Computed values

With LAK on r²SCAN geometries, we obtain for a Ga atom (bonded to 4 O; 2.54 Å from the defect) at interstitial H (charge +1; as a hydroxyl; nearest metals Ga at 2.5 Å, Ga at 2.5 Å, In at 2.7 Å, In at 2.7 Å and In at 3.0 Å) in InGaZnO4 (amorphous, quench rate = 3 K/ps) (remark: such values missed their lab check; a learned potential made the glass) a quadrupole coupling C_Q of ⁷¹Ga of 21.4 MHz.
Calculations on SiI3N(C(CH3)(NCH(CH3)2))(CH(CH3)2) adsorbed on the mixed Co/Si termination of CoSi(100) with detailed balance with unit sticking on r²SCAN+rVV10//rev-vdW-DF2 (remark: the same calculation in rev-vdW-DF2 missed its lab check on binding energies; an adsorbate has partly split; a lower, chelated state may have been missed; the slab's lower magnetic state isn't used) yield a log10 of the desorption rate constant in s⁻¹ (200 °C) of -10.0, a log10 of the desorption rate constant in s⁻¹ (300 °C) of -5.0 and a log10 of the desorption rate constant in s⁻¹ (400 °C) of -1.5.
With r²SCAN+rVV10, we obtain for PhSH adsorbed on Ru(0001), with a quarter layer of O in hcp hollows (2×2) (coverage 0.99 per nm², intact) (remark: at best metastable, as a reacted form is lower in r2SCAN+rVV10) a shortest bond from adsorbate S to surface Ru of 2.40 Å, a shortest hydrogen bond (S-H···O, from the adsorbate's H to the acceptor) of 2.22 Å, a largest change in S-C bond length on adsorption of 0.018 Å and a largest change in S-H bond length on adsorption of 0.012 Å.
With RPBE on rescaled PBEsol geometries, we obtain for the [0-11]-oriented step edge, as found on vicinal surfaces inclined toward (100), on the (211) face of cubic molybdenum (Im-3m) (vicinal model: unreconstructed (311), single-height steps, terrace width = 7.2 Å) (remark: such dipoles came out smaller than the few measured ones) a step dipole moment per period (positive if it lowers the work function) of 0.174 D.
With r²SCAN+rVV10 on r²SCAN geometries, we obtain for the recoil ejection of F from the surface of fluorinated α-Al2O3(0001), with 15.3 bridging F per nm² (topmost F, bonded to 2 Al atoms of the slab, initial velocity along the outward normal, 1.37 nm² supercell, T = 0 K) (remark: not checked against measurements) a frozen-atom removal energy (to take neutral F far away with every atom frozen) of 7.93 eV.
With a collision-limit estimate on CCSD(T)//PBE0-D3(BJ), we obtain for the gas-phase reaction GeCl3(acac) → GeCl3 + acac (acac: acetylacetonato) (remark: not checked against measurements) a log10 of an upper bound on the high-pressure rate constant in s⁻¹ (200 °C) of -11.7, a log10 of an upper bound on the high-pressure rate constant in s⁻¹ (300 °C) of -6.1 and a log10 of an upper bound on the high-pressure rate constant in s⁻¹ (400 °C) of -2.1.
With LAK on r²SCAN geometries, we obtain for a Ga atom (bonded to 5 O at 1.84 to 2.10 Å) in amorphous In-Ga-Zn oxide (In:Ga:Zn = 2:3:1) (defect-free, quenched sample 2) (remark: such values missed their lab check; a learned potential made the glass) a quadrupole coupling C_Q of ⁷¹Ga of -22.9 MHz.
Calculations on the reaction RuO4 → RuO3* + O* on bare Ir(111) (1.02 nm² cell, gas at 10 Pa) with transition-state theory on optB88-vdW//r²SCAN+rVV10 (remark: r2SCAN+rVV10 missed its lab check on sticking probabilities; a higher saddle may lie on the way; a lower, reacted state exists; an upper limit; no saddle was found) yield a log10 of the net rate per site in s⁻¹, ignoring competing reactions (150 °C) of 4.3, a log10 of the net rate per site in s⁻¹, ignoring competing reactions (250 °C) of 4.3, a log10 of the net rate per site in s⁻¹, ignoring competing reactions (350 °C) of 4.2 and a log10 of the net rate per site in s⁻¹, ignoring competing reactions (450 °C) of 4.2.
Calculations on an O atom (bonded to 4 In at 2.11 to 2.50 Å) in non-crystalline In–Ga–Zn oxide with [In]:[Ga]:[Zn] = 1:2:1 (sample 4, generated by quenching, no defect introduced) with HSE06 on r²SCAN geometries (remark: such values missed their lab check; a learned potential made the glass) yield a quadrupole coupling C_Q of ¹⁷O of 2.44 MHz.
With DD-PBE0 on HSE06 geometries, we obtain for a complex of a missing oxygen atom and nitrogen replacing oxygen in m-zirconium oxide (charge 0, spin 1/2, on the O site with 4 Zr at a mean 2.21 Å and the O site with 3 Zr at a mean 2.09 Å, about C1 symmetry, nucleus: Zr with 7 O at 2.06 to 2.28 Å, 3.39 Å from the atom with the most spin) (remark: hardly checked against measurements for such a metal; the orbital term is left out, and may be large; the isotropic part lacks core polarization) an axial ⁹¹Zr hyperfine coupling b (A∥ = a + 2b) of -0.44 MHz.
Calculations on solid Ba(C14H23)2(thf) (C14H23 has SMILES CC(C)c1cc(C(C)C)c(C(C)C)[cH-]1) (molecular crystal, sp. gr. C2/c, Z(primitive) = 2, assumed isotypic with the Sr analogue) with rev-vdW-DF2 yield a mean Ba-O bond length of 2.765 Å, a mean Ba-C bond length of 2.997 Å, a shortest intermolecular H-H contact of 2.15 Å, a shortest intermolecular C-H contact of 2.77 Å and a shortest intermolecular C-C contact of 3.64 Å.
Calculations on Hf0.5Zr0.5O2 with the monoclinic P21/c structure, Ga acceptors on 6.25% of the cation sublattice, O-site vacancies (1.56%) providing charge compensation (in-plane lattice fixed to the polar phase's (001) plane at -1% biaxial strain, most stable orientation of this phase, one Hf15Zr15Ga2O63 special quasirandom structure) with GGA-PBEsol (remark: not checked against measurements) yield an energy relative to the polar Pca21 film of -40.8 meV per formula unit.